Simulation summary

Calculations on an O atom (bonded to 4 In; 3.28 Å from the defect) at an O vacancy holding one H (charge +1; as H on metal; the missing O was bonded to 2 In, 1 Ga and 1 Zn; nearest metals Ga at 1.7 Å, Zn at 2.0 Å, In at 2.6 Å, In at 2.9 Å and Ga at 3.2 Å) in low-density amorphous InGaZnO<sub>4</sub> (5.53 g/cm³) with HSE06 on r2SCAN geometries (remark: such values missed their lab check; a learned potential made the glass) yield a ¹⁷O quadrupolar coupling constant C_Q of 2.85 MHz.